1. BN [F-43m], Be on B's site next to a vacancy of N, in its lowest form at each charge: DFT (r2SCAN) (remark: not checked against measurements) (0/+) CTL above the VBM 0.64 eV, dε(+1/0)/dP, referenced to the VBM -18 meV/GPa, pressure coefficient of the (+1/0) transition level relative to the conduction band, as depth below the CBM 22 meV/GPa
2. 4H-CSi, H–Ga defect pair (Hᵢ–Ga_Si), ground-state configuration in each charge state: hybrid DFT (HSE06) (remark: the pair may not be bound; its two charges lie on unlike sites or axes; not checked against measurements) (2-/0) CTL above the VBM 2.58 eV, dε(0/-2)/dP, referenced to the VBM 0 meV/GPa, pressure coefficient of the (0/-2) transition level relative to the conduction band, as depth below the CBM 2 meV/GPa
3. GaP, Sb replacing Ga (Sb_Ga), ground-state configuration in each charge state: DFT (r2SCAN) (remark: not checked against measurements) (0/+) CTL above the VBM 1.12 eV, dε(+1/0)/dP, referenced to the VBM 13 meV/GPa, pressure coefficient of the (+1/0) transition level relative to the conduction band, as depth below the CBM -32 meV/GPa
4. monoclinic HfO₂, Li–La defect pair (Liᵢ–La_Hf), ground-state configuration in each charge state: hybrid DFT (HSE06) (remark: not checked against measurements) (+/2+) CTL above the VBM 0.16 eV, dε(+2/+1)/dP, referenced to the VBM 30 meV/GPa, pressure coefficient of the (+2/+1) transition level relative to the conduction band, as depth below the CBM -30 meV/GPa
5. freestanding 2H-phase WSe₂ monolayer with one Se atom replaced by F under 2% in-plane biaxial compression: r2SCAN+rVV10 (remark: such values missed their lab check) (0/+) CTL above the VBM 0.88 eV, (0/+) CTL below the CBM 0.89 eV, Fermi-level position of the +1/0 charge-state transition, with the vacuum level as zero -4.38 eV, (-/0) CTL above the VBM 1.59 eV, (-/0) CTL below the CBM 0.17 eV, Fermi-level position of the 0/-1 charge-state transition, with the vacuum level as zero -3.67 eV
6. rutile O₂Ti, Cr replacing Ti (Cr_Ti), overall spin moment 1 μB when the defect charge is +1, 2 μB when it is 0: hybrid DFT (HSE06) (remark: depends on the cell's size) (0/+) CTL above the VBM 0.78 eV, (0/+) CTL below the CBM 2.64 eV
7. ordered Hf₀.₅Zr₀.₅O₂ [Pc, no. 7], N replacing O (N_O), O site, 2 Hf + 1 Zr neighbours at a mean 2.11 Å, net moment 1 μB at charge 0 and 0 μB at charge -1, metastable form at charge -1: hybrid DFT (HSE06) (remark: one charge is never the lowest (negative U)) (-/0) CTL above the VBM 2.27 eV, (-/0) CTL below the CBM 3.35 eV
8. zinc-blende BP [F-43m, no. 216], Mn interstitial (Mnᵢ): DD-RSH-CAM (remark: a lower state may be missing; less sure for a partly filled d or f shell; this method missed its lab check) (+/2+) CTL above the VBM 0.69 eV, (+/2+) CTL below the CBM 1.26 eV, (0/+) CTL above the VBM 1.34 eV, (0/+) CTL below the CBM 0.61 eV
9. CuAu-type In₀.₅Ga₀.₅As, Cr replacing Ga (Cr_Ga), overall spin moment 3 μB when the defect charge is 0, 4 μB when it is -1: DFT (r2SCAN) (remark: one charge would lose its carrier to a band; this method missed its lab check) (-/0) CTL above the VBM 0.47 eV, (-/0) CTL below the CBM -0.17 eV
10. orthorhombic GeSe, Cu replacing Ge (Cu_Ge): hybrid DFT (HSE06) (remark: may be too deep; less sure for a partly filled d or f shell; this method missed its lab check) (-/0) CTL above the VBM 0.09 eV
11. rhombohedral LaAlO3 [R-3c], interstitial Mo: DD-RSH-CAM (remark: a lower state may be missing; less sure for a partly filled d or f shell; r2SCAN misplaces the host's 4f levels; the host's gap may be too wide; this method missed its lab check) (+/2+) CTL above the VBM 3.88 eV, (+/2+) CTL below the CBM 2.54 eV, (0/+) CTL above the VBM 4.80 eV, (0/+) CTL below the CBM 1.62 eV, (-/0) CTL above the VBM 5.55 eV, (-/0) CTL below the CBM 0.87 eV
12. θ-Al₂O₃ [C2/m, no. 12], Si–Mg defect pair (Si_Al–Mg_Al), ground-state configuration in each charge state: hybrid DFT (HSE06) (remark: not checked against measurements) (0/+) CTL above the VBM 0.17 eV, dε(+1/0)/dP, referenced to the VBM -7 meV/GPa, pressure coefficient of the (+1/0) transition level relative to the conduction band, as depth below the CBM 53 meV/GPa
13. MgZn3Se4 [P-43m], interstitial C, an ordered alloy: r2SCAN with HSE06 band edges (remark: a lower state may be missing; the host's gap may be too narrow) (+/2+) CTL above the VBM 0.50 eV, (+/2+) CTL below the CBM 2.14 eV, (0/+) CTL above the VBM 1.21 eV, (0/+) CTL below the CBM 1.43 eV, (-/0) CTL above the VBM 2.03 eV, (-/0) CTL below the CBM 0.60 eV
14. monoclinic O₂Zr [P2₁/c, no. 14], vacancy–Nb defect pair (V_O–Nb_Zr), ground-state configuration in each charge state: DD-r2SCAN (remark: not checked against measurements) (-/0) CTL above the VBM 4.92 eV, dε(0/-1)/dP, referenced to the VBM 25 meV/GPa, pressure coefficient of the (0/-1) transition level relative to the conduction band, as depth below the CBM -23 meV/GPa
15. Zr on Mo's site beside O on S's site in free-standing monolayer 2H-MoS₂: rev-vdW-DF2 (remark: such values missed their lab check) (-/0) CTL above the VBM 0.76 eV, (-/0) CTL below the CBM 0.96 eV, Fermi-level position of the 0/-1 charge-state transition, with the vacuum level as zero -5.40 eV, (2-/-) CTL above the VBM 1.73 eV, (2-/-) CTL below the CBM -0.01 eV, Fermi-level position of the -1/-2 charge-state transition, with the vacuum level as zero -4.43 eV
16. wurtzite BeO [P6₃mc, no. 186], Ta interstitial (Taᵢ): r2SCAN with HSE06 band edges (remark: a lower state may be missing; not converged with the cell's size; spin-orbit coupling matters here, and is left out; less sure for a partly filled d or f shell; an unsure finite-size correction; the host's gap may be too narrow) (3-/2-) CTL above the VBM 8.75 eV, (3-/2-) CTL below the CBM 0.82 eV